Computed values

Compound	Symmetry	System	Functional	Result
Co$_{4}$LaB	No. 191	-	r²SCAN	calculated density 8.20 g/cm^3; energy relative to competing phases 96 meV per atom; cohesive energy of the solid 4.94 eV per atom; electronic density of states at the Fermi level N(E$_{F}$) 0.56 per eV per atom
GaMo$_{3}$C$_{2}$	No. 194	spin polarisation off	r²SCAN	calculated density 8.73 g/cm^3; cohesive energy of the solid 5.92 eV per atom; electronic density of states at the Fermi level N(E$_{F}$) 0.405 per eV per atom